With r2SCAN, we obtain for Lu2MgNiCd intermetallic (space group Amm2) a magnetic moment of 0.00 μB/atom.

Calculations on AcAgO2 (actinium silver oxide) (space group R-3m) with r2SCAN yield a formation energy of -2.32 eV/atom.

Calculations on Ca2TiS4 (calcium titanium sulfide) (space group Cmmm) with PBEsol yield a magnetic moment of 0.00 μB/atom.

Calculations on a (001)-oriented surface of KLaSnO4 (potassium lanthanum tin oxide) (space group P-42_1m) with r2SCAN yield an ionization potential of 4.09 eV.